First-principles data

Formula; Symmetry; Case; Theory; Remark; ΔE_f [eV]
Sr2AgBi; Fm-3m, cubic; neutral interstitial H atom (H_i), pure-element reservoirs, 32-atom supercell; PET-OMAD-S (machine-learned potential); -; 0.13
Ba2Pd4AuSn3; P-4m2, tetragonal; neutral Au vacancy (V_Au), pure-element reservoirs, 40-atom supercell; DFT (LDA); doubtful: it includes the strain energy of another functional's geometry; 1.29